Simulation summary

1. PdTeSe₄ (C2/m): r2SCAN+rVV10 (remark: without LO-TO splitting) top zone-centre optical mode 235 cm^-1